DFT results

Au2BiCu2Sn3(11-20) in P3m1, t_film = 8.6 Å; PET-MAD-S 1.6 (machine-learned potential); surface energy: 0.77 J/m²
Co2YZr(110) in P4/mmm, t_film = 6.8 Å; PET-OMat-S (machine-learned potential); surface energy: 1.30 J/m²
Pd8SbSe2(100) in C2/m, t_film = 13.9 Å; r²SCAN; surface energy: 0.59 J/m²
Al4V2Y(101) in I4/mmm, t_film = 12.3 Å; r²SCAN; surface energy: 1.91 J/m²
BaGeMg(110) in P2_13, t_film = 5.1 Å; GGA-PBEsol; surface energy: 0.56 J/m²
Heusler AlNi2Ta(110), t_film = 10.5 Å; GGA-PBEsol; surface energy: 2.27 J/m²
F6KRh(11-20) in R-3, t_film = 11.2 Å; r²SCAN; surface energy: 0.11 J/m²
AgSn5 in Cmmm, (010) surface, 14.7 Å film; MS-B86bl (remark: doubtful: it includes the strain energy of another functional's geometry); surface energy: 0.33 J/m²
Ge2PtZr2(100) in P4/mbm, t_film = 9.8 Å; BEEF-vdW (remark: doubtful: it includes the strain energy of another functional's geometry); surface energy: 1.58 J/m²
FO3SeY(001) in P2_1/c, t_film = 3.5 Å; GGA-PBEsol; surface energy: 0.36 J/m²
NbWAl6 in C2/m, (010) surface, 3.9 Å film; GGA-PBEsol; surface energy: 2.10 J/m²
Ge3Zr(001) in Cmcm, t_film = 7.6 Å; r²SCAN; surface energy: 0.98 J/m²
MnIr3Al2 in P-3m1, (10-10) surface, 7.3 Å film; r²SCAN (remark: doubtful); surface energy: 2.66 J/m²
RuO3 in P6322, (11-20) surface, 4.7 Å film; MACE-MPA-0 (machine-learned potential); surface energy: -0.01 J/m²
GaInSSe(100) in Pmn2_1, t_film = 7.7 Å; SCAN (remark: doubtful: it includes the strain energy of another functional's geometry); surface energy: 0.45 J/m²
B4CaNb(11-20) in P6/mmm, t_film = 9.3 Å; r²SCAN; surface energy: 2.53 J/m²